Task: estimate the r²SCAN result for the 13 O atoms (those within 4 Å of the defect) at interstitial H (charge -1; as H on metal; nearest metals In at 1.8 Å, In at 2.1 Å, In at 2.9 Å, In at 2.9 Å and In at 3.2 Å) in amorphous In-Ga-Zn-O (In:Ga:Zn = 10:1:1) (remark: not checked against measurements; a learned potential made the glass; usually not the lowest form at this charge; without the cell's charged background, about 0.2 eV higher per unit of positive charge).
Answer: average defect-induced change in the initial-state O 1s binding energy of the same atoms 0.09 eV

Task: estimate the PBEsol result for the band of the Si-H stretch of SiH bonded to Si (one mode per cell) at the reacting site after the step Si2H5* → SiH* + SiH4(g) (at two bonded surface atoms (Si-Si2H5 and Si-H)) on Si(110) with adsorbed H covering the rest of the surface (A$_{cell}$ = 1.3 nm²) (remark: not checked against measurements; the product may have lower forms; rough, from few k-points).
Answer: I$_{IR}$ per cell (in-plane, x + y) 230 km/mol

Q: What does r2SCAN+rVV10//rev-vdW-DF2 give for a SiH$_{3}$Cl surface species on tetragonal MoSi$_{2}$(110) with Mo and Si in the outermost layer (remark: the same calculation in rev-vdW-DF2 missed its lab check on binding energies)?
A: The adsorption Gibbs free energy ΔG$_{ads}$(T, p) at T = 200 °C and p = 10 Pa, harmonic approximation is -0.43 eV, the adsorption Gibbs free energy ΔG$_{ads}$(T, p) at T = 300 °C and p = 10 Pa, harmonic approximation is -0.18 eV and the adsorption Gibbs free energy ΔG$_{ads}$(T, p) at T = 400 °C and p = 10 Pa, harmonic approximation is 0.06 eV.

Task: estimate the r2SCAN+rVV10 result for the reaction O-H* + O-AlCl2* → (O)2AlCl* + HCl (later ligand exchange; following O-H* + AlCl3 → O-AlCl2* + HCl; the grafted Al is bonded to one O and one OH of the surface) on amorphous SiO$_{2}$ with 4.1 OH/nm² (lateral cell area of 1.45 nm²) (remark: not checked against measurements; one patch of a glass that a learned potential made; other bonds change too).
Answer: energy change of reaction, final state = separated products 1.88 eV, ΔE$_{rxn}$ (adsorbed products, before desorption) 0.95 eV and desorption energy of the volatile product 0.93 eV

Task: estimate the RPBE on rescaled PBEsol geometries result for the surface step with line direction [1$\bar{1}$1] on the (110) plane of molybdenum [Im$\bar{3}$m, no. 229] (unreconstructed, monatomic step, from vicinal (6 5 $\bar{1}$), terrace width 14.1 Å) (remark: such dipoles came out smaller than the few measured ones).
Answer: step-edge dipole p$_{step}$ per unit cell along the step (positive if the work function drops) 0.152 D

Q: What does HSE06 on r2SCAN geometries give for an O atom (bonded to 4 In; 3.07 Å from the defect) at an O vacancy holding one H (charge -1; as H on metal; the missing O was bonded to 3 In; nearest metals In at 1.4 Å, In at 1.9 Å, In at 2.3 Å, In at 3.1 Å and In at 3.8 Å) in amorphous In2O3 (remark: such values missed their lab check; a learned potential made the glass; metals trap two of the electrons, and in HSE06 such forms are almost never as stable as charge +1)?
A: The C_Q(¹⁷O) is 2.96 MHz.

Q: What does HSE06 (partly with r2SCAN force constants) + T-matrix and Boltzmann transport give for a Hf dopant on an Al site in alpha-alumina [R$\bar{3}$c, no. 167] (defect charge +1, conc. 1E20 cm-3, temp. 300 K, relaxation-time approx., w/o free-carrier scattering) (remark: the same calculation in r2SCAN missed its lab check on dopants that give free carriers; the defect's scattering is probably a little low; may not be converged in the phonon mesh)?
A: The frequency up to which the spectral thermal conductivity integrates to 50% of κ$_{lat}$ is 5.5 THz and the phonon mean free path at 50% cumulative thermal conductivity is 26 nm.

Q: What does r²SCAN give for a Ca dopant on a Sn site in ordered inverse spinel zinc orthostannate [P4$_{1}$22, no. 91] (remark: this charge state isn't settled)?
A: The Bader charge on Ca for defect charge state q = +1 is 1.54 e.

Q: What does HSE06 on r2SCAN geometries give for an O atom (bonded to 1 In and 2 Ga; 3.16 Å from the defect) at an O vacancy (charge +2; the missing O was bonded to 1 In, 1 Ga and 1 Zn; nearest metals In at 2.2 Å, Ga at 2.5 Å, Zn at 2.7 Å, Zn at 3.0 Å and Ga at 3.8 Å) in amorphous In-Ga-Zn-O (In:Ga:Zn = 1:3:2) (remark: such values missed their lab check; a learned potential made the glass; includes a lasting rearrangement of the glass)?
A: The C_Q(¹⁷O) is 5.80 MHz.

Task: estimate the HSE06 + Boltzmann transport with a constant mean free path result for LuPb$_{3}$ [Pm$\bar{3}$m, no. 221] (relaxed using the r2SCAN functional) (remark: not checked against measurements).
Answer: transverse orbital magnetoresistance ratio averaged over three axes for field times mean free path of 100 T nm 2.9 %, transverse orbital magnetoresistance ratio averaged over three axes for field times mean free path of 1000 T nm 54 %, orbital Δρ$_{∥}$/ρ$_{0}$ averaged over three axes at Bℓ = 100 T·nm 2.1 % and orbital Δρ$_{∥}$/ρ$_{0}$ averaged over three axes at Bℓ = 1000 T·nm 29 %

Q: What does rev-vdW-DF2 give for decomposition of adsorbed CH$_{3}$NH$_{2}$ to adsorbed CH$_{3}$ and adsorbed NH$_{2}$ on the Co(0001) surface (remark: not checked against measurements)?
A: The ΔE$_{rxn}$ (species adsorbed separately) is -0.20 eV.

Q: What does scalar-relativistic r2SCAN give for the isolated neutral Tc–Bi diatomic system (lowest electronic state identified)?
A: The energy of the highest occupied orbital at an internuclear distance of 0.9 Å is -4.47 eV, the energy of the highest occupied orbital at an internuclear distance of 1 Å is -3.88 eV, the energy of the highest occupied orbital at an internuclear distance of 1.1 Å is -4.29 eV, the energy of the highest occupied orbital at an internuclear distance of 1.2 Å is -4.13 eV, the energy of the highest occupied orbital at an internuclear distance of 1.3 Å is -4.08 eV and the energy of the highest occupied orbital at an internuclear distance of 1.4 Å is -3.87 eV.

Q: What does PBE0-D3(BJ)//ωB97X-D3(BJ) give for gaseous Ru(cod)(CO) (name: carbonyl(1,5-cyclooctadiene)ruthenium) (remark: not checked against measurements)?
A: The IP_vert is 6.71 eV, the AIE is 6.21 eV, the vertical electron affinity is 0.56 eV, the adiabatic EA is 0.87 eV and the vertical electron detachment energy of the anion is 1.21 eV.

Task: estimate the PBEsol on HSE06 geometries result for interstitial Mo in monoclinic HfO2 [P21/c] (charge +1, spin 1/2, about C1 symmetry, nucleus: O with 4 Hf at 2.15 to 2.40 Å and 1 Mo at 2.20 Å, 2.2 Å from the atom with the most spin).
Answer: ¹⁷O A$_{iso}$ -1.65 MHz, ¹⁷O anisotropic hfi parameter (A∥ − a)/2 -2.53 MHz, ¹⁷O C$_{Q}$ -2.35 MHz and net spin within the atom's Voronoi cell 0.023 electrons

Q: What does r2SCAN+rVV10 give for wurtzite GaN with 33.3% Sc on the cation sublattice ((0001)-oriented film at +2% biaxial strain, single Ga$_{32}$Sc$_{16}$N$_{48}$ special quasirandom structure, monodomain)?
A: The clamped-ion contribution to the piezoelectric constant e33 is -0.75 C/m², the internal-strain contribution to the piezoelectric constant e33 is 3.22 C/m² and the clamped-ion elastic stiffness constant c33 is 337 GPa.

Task: estimate the harmonic transition-state theory on r2SCAN+rVV10//rev-vdW-DF2 result for the reaction SiF2* → SiF* + F* on Ir(211) (remark: the same calculation in rev-vdW-DF2 missed its lab check on barriers).
Answer: log10 of the forward rate constant in s⁻¹ at 200 °C 5.0, log10 of the forward rate constant in s⁻¹ at 300 °C 6.3, log10 of the forward rate constant in s⁻¹ at 400 °C 7.2, log₁₀(k_−1/s⁻¹), reverse step, per site with θ = 1 for each reacting adsorbate, T = 300 °C 5.2 and base-10 logarithm of the reactive sticking coefficient at 300 °C 0.0